Calculations on the (110) surface of CaZn2Al2 (P4/nmm, no. 129) (8.3 Å slab) with r²SCAN+D3(BJ) (remark: doubtful) yield a density of states within about 0.2 eV of the Fermi level of 0.430 states/eV per atom.

Calculations on the (010) surface of Sc3AlN4 (Pmmn, no. 59) (11.1 Å slab) with r²SCAN yield an electron affinity of 3.05 eV.

Calculations on Ag_{Bi} in Sc4ZrNi2Bi (Fmmm, no. 69) (on 1 of 4 sublattice sites) with optPBE-vdW yield a density of states within about 0.4 eV of the Fermi level of 1.137 states/eV per atom.

With rVV10, we obtain for O_{S} (site 1 of 4) in Hf4S4Se3Te (P3m1, no. 156) (on 1 of 12 sublattice sites) a density of states within about 0.4 eV of the Fermi level of 0.189 states/eV per atom.

With HSE06, we obtain for the (110) surface of Sr2CaAu (Pnma) (9.4 Å film) (remark: doubtful: it includes the strain energy of another functional's geometry) a surface energy of 0.47 J/m².

Calculations on neutral interstitial vanadium in Mo2VSe6 (Cm, no. 8) (27-atom supercell, referenced to the pure elements) with LDA (remark: doubtful: it includes the strain energy of another functional's geometry) yield a formation energy of -0.32 eV.

With PBEsol, we obtain for the (100) surface of NbWMo2 (Immm, no. 71) (11.1 Å slab) a calculated band gap of 0.00 eV.

With WC, we obtain for BaSn2Ge (I-42m, no. 121) a density of states within about 0.4 eV of the Fermi level of 0.482 states/eV per atom.

Calculations on Sn_{Sb} (site 2 of 4) in In4AlAsSb4 (Imm2, no. 44) (on 1 of 12 sublattice sites) with PBEsol yield a substitution energy of 0.75 eV.

With optB88-vdW, we obtain for the (110) surface of Hf4MoPd (P4/mmm, no. 123) (4.7 Å slab) (remark: doubtful) a density of states within about 0.2 eV of the Fermi level of 1.113 states/eV per atom.

Calculations on TiSiSb (P4/nmm, no. 129) with SOGGA (remark: doubtful: it includes the strain energy of another functional's geometry) yield a formation energy of -0.62 eV per atom.

Calculations on InAl2N3 (Imm2) with r²SCAN yield a formation energy of -1.07 eV per atom.

With SOGGA, we obtain for Ra2MgF6 (I4/mmm, no. 139) a mean electronic relative permittivity of 2.577, a long-wavelength refractive index (mean over directions) of 1.605 and a birefringence (extraordinary less ordinary index) of -0.009.

Calculations on a neutral Ni vacancy (5-fold site) in Ca2Ni3AlSi4 (P-4m2) (30-atom cell, from the pure elements) with PET-OMat-S (machine-learned potential) (remark: doubtful: the cell isn't fully relaxed) yield a formation energy of 1.85 eV.

With PBEsol, we obtain for the (11-20) surface of Ti4CuAl3 (R3m, no. 160) (4.3 Å slab) a surface energy of 1.74 J/m².

Calculations on the (010) surface of TiV2C2 (Immm) (6.0 Å film) with r²SCAN yield a calculated band gap of 0.00 eV.

Calculations on the (001) surface of WAlO4 (P2_1/c, no. 14) (10.0 Å slab) with HSE06 (remark: doubtful) yield a calculated band gap of 0.28 eV.

Calculations on the (10-10) surface of Rh2Ga2Ge (P-3m1) (7.2 Å film) with N12 (remark: doubtful: it includes the strain energy of another functional's geometry) yield a surface energy of 1.53 J/m².

With PBEsol+SOC, we obtain for CsGdMnSe3 (Cmcm, no. 63) (remark: not the ground state; doubtful) a largest spin moment on one atom of 6.794 μB and a largest orbital moment on one atom, in size of 0.025 μB.

Calculations on Eu2Rh2Al8SiGe3 (I4mm, no. 107) with MACE-MPA-0 (machine-learned potential) yield a shear modulus (Hill average) of 41.39 GPa, a Young's modulus (Hill average) of 105.3 GPa, a highest zone-centre vibration of the computed cell of 365.4 cm⁻¹, an energy of mixing from EuRhAl4Si2 and EuRhAl4Ge2 in the P4/mmm structure of 3.471 meV/atom, a Poisson's ratio (Hill average) of 0.272 and a longitudinal speed of sound in a polycrystal of 4.945 km/s.

With r²SCAN+D3(BJ)-ATM, we obtain for the (010) surface of Ga3Al2PAs4 (Cm, no. 8) (6.0 Å slab) an ionization energy of 5.47 eV.

With PBEsol, we obtain for Sc4As2PSe (P2/m, no. 10) a density of states within about 0.4 eV of the Fermi level of 0.274 states/eV per atom.

With HSE06, we obtain for In_{i}⁰ in Mg7In (C2/m, no. 12) (32-atom cell, Mg-rich growth conditions) (remark: doubtful: it includes the strain energy of another functional's geometry) a formation energy of 1.76 eV.

With r²SCAN+SOC, we obtain for S_{i}⁰ in Hg3ZnS4 (P-43m, no. 215) (32-atom supercell, referenced to the pure elements) (remark: doubtful: it includes the strain energy of another functional's geometry) a formation energy of 1.44 eV.